Simulation summary

Calculations on Ga2AsTe (P63/mmc) with MACE-MPA-0 (machine-learned potential) yield a lowest zone-centre optic mode frequency (negative when imaginary) of 29.41 cm⁻¹. Calculations on C$_{8}$H$_{7}$BrSe$_{2}$ (P-1) with r2SCAN+D3(BJ)-ATM yield a lowest zone-centre optic mode frequency (negative when imaginary) of 20.44 cm⁻¹. Calculations on ordered In$_{0.5}$Ga$_{0.5}$BN$_{2}$ (P3m1) with DFT (r2SCAN) yield a lowest zone-centre optic mode frequency (negative when imaginary) of 72.90 cm⁻¹. Calculations on Cu$_{8}$Ge (I4/mmm) with PET-OMat-S (machine-learned potential) yield a lowest zone-centre optic mode frequency (negative when imaginary) of 122.4 cm⁻¹. Calculations on PbS$_{2}$ (P4/nmm) with DFT-PBEsol yield a lowest zone-centre optic mode frequency (negative when imaginary) of 17.41 cm⁻¹. With PET-OMat-S (machine-learned potential), we obtain for Co$_{4}$CrHf$_{5}$ (P4/mmm) a lowest zone-centre optic mode frequency (negative when imaginary) of 43.18 cm⁻¹. With AM05, we obtain for SnNiCu$_{2}$ (P4/mmm) a lowest zone-centre optic mode frequency (negative when imaginary) of 128.4 cm⁻¹. Calculations on HgSn$_{2}$Mg$_{2}$Te$_{5}$ (Cm) with PET-OMAD-S (machine-learned potential) yield a lowest zone-centre optic mode frequency (negative when imaginary) of 25.50 cm⁻¹. Calculations on CaAuMg3 (I4mm) with DFT-PBEsol yield a lowest zone-centre optic mode frequency (negative when imaginary) of 96.49 cm⁻¹. Calculations on C15Bi2O15W3 (P-1) (at 1.5 GPa) with r2SCAN+rVV10 yield a lowest zone-centre optic mode frequency (negative when imaginary) of 18.49 cm⁻¹. Calculations on TaRuFeTl (F-43m) with N12 yield a lowest zone-centre optic mode frequency (negative when imaginary) of 130.8 cm⁻¹. With MACE-MPA-0 (machine-learned potential), we obtain for Zn$_{4}$Ag$_{5}$Ta (P4/mmm) a lowest zone-centre optic mode frequency (negative when imaginary) of 31.82 cm⁻¹. With hybrid DFT (HSE06), we obtain for Ag$_{2}$Mn$_{3}$ (I4/mmm) a lowest zone-centre optic mode frequency (negative when imaginary) of 73.65 cm⁻¹. With PET-MAD-S 1.6 (machine-learned potential), we obtain for Cd$_{4}$PbSe$_{5}$ (Imm2) a lowest zone-centre optic mode frequency (negative when imaginary) of 16.41 cm⁻¹. Calculations on AuCo$_{4}$Ta (F-43m) with DFT-PBEsol yield a lowest zone-centre optic mode frequency (negative when imaginary) of 131.0 cm⁻¹. With PET-OMat-S (machine-learned potential), we obtain for Hf2Ir2Co2ZnIn (P-4m2) a lowest zone-centre optic mode frequency (negative when imaginary) of 83.29 cm⁻¹. With hybrid DFT (HSE06), we obtain for Sc$_{6}$Mg$_{2}$N (Fm-3m) a lowest zone-centre optic mode frequency (negative when imaginary) of 66.01 cm⁻¹. Calculations on Zr2Rh2GaAl (P-6m2) with hybrid DFT (HSE06) yield a lowest zone-centre optic mode frequency (negative when imaginary) of 73.80 cm⁻¹. With CHGNet 0.3.0 (machine-learned potential), we obtain for 1:2 ordered perovskite Nb$_{2}$NiBa$_{3}$O$_{9}$ a lowest zone-centre optic mode frequency (negative when imaginary) of 74.65 cm⁻¹. Calculations on SnMgN$_{2}$O$_{8}$ (C2/m) with MACE-MPA-0+D3(BJ) (machine-learned potential) yield a lowest zone-centre optic mode frequency (negative when imaginary) of -221.5 cm⁻¹. Calculations on PbNbTiHf (P4mm) with hybrid DFT (HSE06) yield a lowest zone-centre optic mode frequency (negative when imaginary) of 98.86 cm⁻¹. With DFT-PBEsol, we obtain for CuPd$_{6}$Fe (P4/mmm) a lowest zone-centre optic mode frequency (negative when imaginary) of 105.5 cm⁻¹. With DFT-PBEsol, we obtain for GeC (R3m) a lowest zone-centre optic mode frequency (negative when imaginary) of 21.14 cm⁻¹. With DFT-PBEsol, we obtain for ordered Ga$_{0.5}$Al$_{0.5}$Se (I4/mcm) a lowest zone-centre optic mode frequency (negative when imaginary) of -50.89 cm⁻¹.